First-principles data

## polar orthorhombic (Pca21) ZrO2 with Al on 3.12% of the cation sites and V on 3.12% of the cation sites, stress-free, one quasi-random Zr30AlVO64 cell, single domain, axis 1 the long one and 3 along the polarization as counted from fluorite
r²SCAN+rVV10 results
remark: not checked against measurements
elastic tensor component C44: 75 GPa
elastic tensor component C55: 70 GPa
elastic tensor component C66: 105 GPa

## am-Ga2O3, O atom (bonded to 3 Ga; 2.50 Å from the defect) at an O vacancy holding one H (charge +1; as H on metal; the missing O was bonded to 3 Ga; nearest metals Ga at 1.7 Å, Ga at 1.9 Å, Ga at 2.8 Å, Ga at 2.9 Å and Ga at 3.2 Å)
r²SCAN results
remark: not checked against measurements; a learned potential made the glass; without the cell's charged background, about 0.2 eV higher per unit of positive charge; with the core hole its sign may differ
initial-state O 1s core-level shift (CLS) from the mean O binding energy in the defect-free film: -0.19 eV
change in the atom's initial-state O 1s binding energy on introducing the defect: 0.33 eV

## vacancy-compensated Er-doped Pca2₁ ZrO2, Er on 6.25% of cation sites and vacancies on 1.56% of O sites, biaxially strained (-2%) (111) film, single Zr30Er2O63 SQS, coherent polarization reversal by exchange of the polar and nonpolar spacer layers
r²SCAN+rVV10 results
average anion displacement relative to the cations: 0.563 angstrom
path-averaged dynamical charge of the anion: -1.98 e

## the second intermediate in the aqueous cleavage of the Si-N bond of SiF2-NH in the ring SiF2NH(SiH2NH) (a cluster model of silicon nitride) by HF with H3O⁺, 3 further explicit waters, etchant at 1 mol/L, its parts already together, associative path; at this point: adduct
ωB97M-V/SMD//B3LYP-D4 results
WBI of the Si–N bond to the leaving group: 0.42
IAO partial charge of the central Si: 1.96 e
charge of the departing N atom in the intrinsic atomic orbital basis: -0.96 e

## oxygen vacancy near the a-ZrO2/a-Al2O3 interface, d = 0.0 Å from interface 1 into a-Al2O3, first shell 2 Al / 1 Zr
TASK results
remark: one site in one model; one charge is only metastable; the glass itself may hold the carrier; not converged with the cell's size; an unsure charge correction; a lower structure may be missing; the same calculation in HSE06 missed its lab check
E_t − E_v (+2/+1), a-ZrO2: 5.01 eV

## MoSi2 (I4/mmm, tetragonal), Nb_i migration
r²SCAN results
magnetic moment of Nb at the transition state: 0 μ_B
saddle-point relaxation volume: 32.1 Å^3
nearest niobium-silicon distance at the transition state: 2.28 angstrom
nearest niobium-molybdenum distance at the transition state: 2.51 angstrom

## decomposition of Si2H6* to SiH3SiH2* + H* over Ni/Si-terminated NiSi(111) in the presence of coadsorbed CO (8.6 nm⁻²), slab cell with a surface area of 1.16 nm²
r²SCAN+rVV10//rev-vdW-DF2 results
remark: the same calculation in rev-vdW-DF2 missed its lab check on clean surfaces' barriers; the surface itself rearranges; the layer rearranges into a higher form than its reference, and a lower one may exist; it binds differently on the clean surface; the clean surface's value is doubtful
change in transition-state energy from the clean surface, with both energies relative to the gas: 1.60 eV

## initially bare NbN(100), after replacing 5.2 N per nm² by O, 0.78 nm² cell
r²SCAN+rVV10 results
remark: the slab may be too thin
avg. Bader partial charge prior to modification, surface Nb binding 1 added O: 1.68 e
mean net atomic charge (Bader) after modification, surface Nb with 1 added O neighbors: 1.59 e
mean d(Nb–N) of intact back bonds, pre-modification, surface Nb receiving 1 added O: 2.235 angstrom
d_bb(Nb–N), mean over intact back bonds, after modification, surface Nb bonded to 1 added O: 2.214 angstrom

## amorphous In-Ga-Zn oxide (In:Ga:Zn = 5:1:6), nearest metal to an H on metal at an O vacancy holding one H (charge -1; with two electrons trapped on metals)
HSE06 ΔSCF on r²SCAN geometries results
remark: not checked against measurements; a learned potential made the glass; most sites may ionize in a larger cell; some sites aren't minima in HSE06; some sites include a lasting rearrangement of the glass; most sites are probably less stable than at charge +1
dispersion (1 s.d.) of zinc 2p core-level shifts among the 13 such sites occupied by zinc: 0.20 eV

## In-Ga-Zn oxide (amorphous, 2:1:2 metal atomic ratio), O atom (bonded to 1 Ga and 2 Zn; to 1 In, 1 Ga and 2 Zn without the defect; 2.77 Å from the defect) at interstitial H (charge -1; as a hydroxyl; nearest metals Ga at 2.3 Å, Zn at 2.4 Å, In at 2.9 Å, Zn at 3.1 Å and In at 3.3 Å)
HSE06 on r²SCAN geometries results
remark: such values missed their lab check; a learned potential made the glass; the structure isn't a minimum in HSE06; metals trap two of the electrons, and in HSE06 such forms are almost never as stable as charge +1; includes a lasting rearrangement of the glass
¹⁷O quadrupole coupling constant (C_Q): 5.22 MHz

## MoN (Pnma), dissolved Be, rich limits set by the pure elements or spontaneous vacancies, ignoring other compounds
r²SCAN results
remark: not checked against measurements; the perfect host can distort, which makes this less sure; this route is in doubt
equilibrium activation energy for diffusion by the interstitial mechanism, relative to its most stable site (Mo-rich limit): 4.97 eV
equilibrium activation energy for diffusion by the interstitial mechanism, relative to its most stable site (N-rich limit): 5.99 eV

## the reaction (CH3)3CNH2* → CH3C(CH2)(CH3)NH2* + H* on Rh(111) precovered with 6.0 Cl per nm², 1.01 nm² cell
rev-vdW-DF2 results
remark: this method missed its lab check on clean surfaces' barriers; the barrier may be too high, as the path starts above the reactants' lowest state; any barrier to entering the layer is left out
E_TS relative to the gas-phase reactant: -0.42 eV

## hydroxylated α-Al2O3(0001) slab bearing 15.3 bridging OH per square nanometer of surface, band of the bend of CH bonded to two C and Ru (mixed with the skeletal bend at CH bonded to two C and Ru; the 5th highest in wavenumber of 7 such; 3 modes per cell) at the reacting site after the step Ru(chd)(CO)3 → Ru(chd)(CO)2* + CO (chd = 1,3-cyclohexadiene), 1.4 nm² per periodic cell
r²SCAN+rVV10 results
remark: the product may have lower forms
band composition (share of the assigned motion): 48 %

## In-Ga-Zn oxide (amorphous, 3:2:1 metal atomic ratio), O atom (bonded to 1 In and 2 Ga; 3.52 Å from the defect) at interstitial H (charge -1; as a hydroxyl; nearest metals In at 2.6 Å, Ga at 2.6 Å, In at 2.6 Å, In at 2.6 Å and Ga at 2.9 Å)
r²SCAN results
remark: not checked against measurements; a learned potential made the glass; it may ionize in a larger cell; metals trap two of the electrons, and in HSE06 such forms are almost never as stable as charge +1; without the cell's charged background, about 0.2 eV higher per unit of positive charge; with the core hole its sign may differ
initial-state O 1s core-level shift (CLS) from the mean O binding energy in the defect-free film: -0.02 eV
change in the atom's initial-state O 1s binding energy on introducing the defect: -0.08 eV

## H-decorated Pt_Si near the (001) Si–Si3N4 interface, depth in Si = 3.9 Å, relative to interface 1
HSE results
remark: one site in one model
total spin magnetization in charge state -1: 0.00 μ_B

## amorphous InGaZnO4 surface with 6.9 OH groups per nm², band of the bend of OH bonded to Ga (one mode per cell) at the reacting site after the step O-H* + Si(OEt)4 → O-Si(OEt)3* + EtOH, 1.2 nm² per periodic cell
rev-vdW-DF2 results
remark: such values missed their lab check in r2SCAN+rVV10; one small patch, and a learned potential made the glass; the product may have lower forms
harmonic normal-mode frequency: 985 1/cm

## uncovered (0001) face of ruthenium, C atom (bonded to 3 H and C; one of 12 alike) of intact adsorbed Hf(OtBu)4, areal coverage of 0.63 per square nanometer
r²SCAN ΔSCF on r²SCAN+rVV10 geometries results
remark: not checked against measurements
core-level C 1s binding-energy shift (relative to C bonded to 3 H and C in gaseous Hf(OtBu)4, after adding the adsorbate-free surface's work function): -0.57 eV
initial-state part of the C 1s shift (relative to C bonded to 3 H and C in gaseous Hf(OtBu)4, after adding the adsorbate-free surface's work function): 1.71 eV
final-state (screening) part of the C 1s shift (relative to C bonded to 3 H and C in gaseous Hf(OtBu)4, after adding the adsorbate-free surface's work function): -2.28 eV

## gaseous SeMe(NHtBu), name: (tert-butylamido)(methyl)selenium
ωB97X-D3(BJ) results
Se Hirshfeld charge: 0.05 e
charge on the methyl ligand from Hirshfeld population analysis: 0.01 e
Hirshfeld charge on the tert-butylamido ligand: -0.06 e

## decomposition of *CCHCHCC to *CHCHC and *C2 over ScSi(010) terminated by both Sc and Si (lattice constants c < a < b)
harmonic transition-state theory on RPBE//rev-vdW-DF2 results
base-10 logarithm of the forward reaction rate constant in s⁻¹ at 200 °C: 2.7
base-10 logarithm of the forward reaction rate constant in s⁻¹ at 300 °C: 4.5
base-10 logarithm of the forward reaction rate constant in s⁻¹ at 400 °C: 5.8
log10 of the backward rate constant in site⁻¹ s⁻¹ at 300 °C and unit coverages: 1.6

## reaction in which gaseous InCl3 and Al(N(CH3)2)3 swap ligands to produce gaseous In(N(CH3)2)Cl2 and Al(N(CH3)2)2Cl
collision-limit rate theory on ωB97M-V//ωB97X-D3(BJ) results
remark: not checked against measurements; no saddle was found, and the real rate may be far lower; the pair may be trapped as a complex
upper limit to log₁₀ k at 100 °C (high-pressure limit, k in cm³ molecule⁻¹ s⁻¹): -9.8
upper limit to log₁₀ k at 200 °C (high-pressure limit, k in cm³ molecule⁻¹ s⁻¹): -9.7
upper limit to log₁₀ k at 300 °C (high-pressure limit, k in cm³ molecule⁻¹ s⁻¹): -9.6
upper limit to log₁₀ k at 400 °C (high-pressure limit, k in cm³ molecule⁻¹ s⁻¹): -9.6

## oxygen vacancy in amorphous mixed Ga–Sn oxide, metal ratio Ga:Sn = 1:1
DD-PBE0 results
remark: a learned potential made the glass; not checked against measurements
standard deviation over sites of the lowest single-hop vacancy migration barrier, charge +2: 0.39 eV

## α-quartz SiO2(0001) with 9.7 geminal OH groups per nm², etch step (*O)2SiF(OH) + HF(g) + HF(g) → (*O)SiF2(OH) + *OH + HF(g) (HF breaking the Si-O back bond, with a second HF as the proton's relay), 1.44 nm² slab cell
RPBE//r²SCAN+rVV10 results
remark: r2SCAN+rVV10 missed its lab check on barriers; a higher saddle may lie on the way; the saddle may be that of another motion
intrinsic barrier from the adsorbed state: 2.14 eV
E_TS relative to the separated reactants: 1.48 eV
reverse reaction barrier with the products still adsorbed: 1.40 eV

## amorphous In-Zn oxide (In:Zn = 1:5), O atom (neighbours Zn at 1.91 Å (which has 4 O), Zn at 1.94 Å (4 O), Zn at 2.00 Å (4 O), Zn at 2.01 Å (3 O); 2.55 Å from the defect) at interstitial H (charge -1; as H on metal; nearest metals Zn at 1.7 Å, Zn at 1.8 Å, Zn at 2.2 Å, Zn at 2.7 Å and Zn at 2.7 Å)
LAK ΔSCF on r²SCAN geometries results
remark: not checked against measurements; a learned potential made the glass; usually not the lowest form at this charge; without the cell's charged background, about 0.2 eV higher per unit of positive charge
O 1s core-level binding energy shift relative to the O average in the defect-free film: 0.10 eV

## Si0.5Ge0.5(100) with Si–OH and Ge–H on every dimer, alternating sides along the dimer row, Cl atom (in Cl3Ti; bonded to Ti; accepting an H bond from O; one of 3 alike) of the adsorbed product of the step O-H* + TiCl4 → O-TiCl3* + HCl, areal coverage of 0.82 per square nanometer
r²SCAN on r²SCAN+rVV10 geometries results
remark: one random arrangement of the alloy; the product may have lower forms; less sure, as electrons probably drifted into a level that the hole pulls down
Bader charge on Cl in the core-hole state, including the charge of the hole: 0.08 e
gain in QTAIM electron population of the adsorbate due to the core hole (exaggerates the charge transfer): 0.30

## amorphous In-Ga oxide (In:Ga = 1:5), O atom (neighbours Ga at 1.88 Å (which has 4 O), Ga at 1.89 Å (5 O), Ga at 1.91 Å (5 O)), defect-free, quenched sample 5, 1 eV broadening, energy scale calibrated to ZnO's measured peak
LAK with a full core hole on r²SCAN geometries results
remark: such values missed their lab check; a learned potential made the glass
oxygen K-edge XAS onset (0.25 Mb cross-section threshold): 532.93 eV
O K-edge XAS centroid (528–548 eV): 538.97 eV
X-ray energy at which the O K-edge absorption has its only peak: 534.6 eV

## Al2Au (Fm-3m, cubic), fluorite structure, (001)[110] shear, other stress components relaxed
r²SCAN results
frequency of the softest non-translational phonon mode in a small supercell under 7% shear strain (negative values denote imaginary modes): 1.55 THz
frequency of the softest non-translational phonon mode in a small supercell under 10.5% shear strain (negative values denote imaginary modes): 1.38 THz

## otherwise H-covered Si(001)-2×1, band of the bend of SiH bonded to Ge and two Si (2 modes per cell) at the reacting site after the step Ge2H6(g) → Ge2H5* + H* (at the two atoms of one dimer (bare Si and bare Ge)), 2.4 nm² cell
rev-vdW-DF2 results
remark: not checked against measurements; the product may have lower forms
infrared intensity per cell for polarization perpendicular to the surface: 13 km/mol

## a shorted capacitor of polar (Pca21) Hf0.5Zr0.5O2 (001) between Ti-ended TiN(111) electrodes, 8 cation planes thick, ordered alloy, rock-salt TiN strained to fit the film, abrupt single-domain model, polarization counted from cubic fluorite, with La in place of all the outermost cations and 1/2 O removed for each outermost cation at its top interface, polarized toward the top interface
LDA on r²SCAN+rVV10 geometries results
remark: the same calculation in HSE06 missed its lab check; sensitive to spin
conduction-band offset from the electrode Fermi level (P away from the interface): 0.71 eV
electron SBH at the interface on the head side of the polarization vector: 0.80 eV
p-type SBH (polarization away from the interface): 3.27 eV
hole Schottky barrier height with polarization pointing toward the interface: 3.18 eV

## bare rutile TiO2(110), ordered monolayer of the sulfonic acid C8H18O3S (R-SO3H → RSO3* + H*, R = octyl, H* on a surface anion)
BEEF-vdW on rev-vdW-DF2 geometries results
remark: this kind of calculation missed its lab check; sensitive to the slab's thickness; at one density or more, not every molecule is bonded to the surface; at one density or more, protons moved, so the layer isn't quite the equation's product
packing density with the lowest energy per molecule among 2.61, 3.49 and 5.23: 2.61 molecules/nm²

## In-Ga-Zn oxide (amorphous, 3:1:1 metal atomic ratio), In atom (bonded to 4 O and 1 H; to 5 O without the defect; 1.86 Å from the defect) at interstitial H (charge -1; as H on metal; nearest metals In at 1.8 Å, In at 1.9 Å, In at 3.1 Å, In at 3.3 Å and Ga at 3.4 Å)
LAK on r²SCAN geometries results
remark: such values missed their lab check, which had only other elements; a learned potential made the glass; usually not the lowest form at this charge
C_Q(¹¹⁵In): -202 MHz

## cubic Y2O3, Bi substitutional on Y (Bi_Y), most favourable atomic arrangement for each defect charge
HSE results
remark: not checked against measurements
relaxation volume ΔV_rel of the 0 charge state: 5.1 Å^3
biaxial strain coefficient of the formation energy, (001) plane, tensile strain positive, charge state q = 0: -48 meV/%
minimum ∂E_form/∂ε over orientations, uniaxial tension along [110] with lateral relaxation, charge state 0: -22 meV/%
highest slope of formation energy vs. tensile strain among defect orientations, uniaxial stress along [110], charge 0: -17 meV/%

## Ge(100)-(2×1) with one SH and one H per dimer, all SH on the same side of the dimer row, reaction S-H* + Si2Cl6 → S-Si(SiCl3)Cl2* + HCl (first ligand exchange; SiCl3 = trichlorosilyl), in-plane supercell area 1.28 nm²
ωB97M-V//r²SCAN+rVV10 with a CCSD(T) cluster correction results
remark: not checked against measurements
ΔE_ads before reaction (negative if bound): -0.48 eV
reaction energy after desorption of the gaseous product, relative to the separated reactants: 0.08 eV
reaction energy ΔE, separated reactants → adsorbed products (before desorption): 0.10 eV
energy of desorption of the gaseous product: -0.02 eV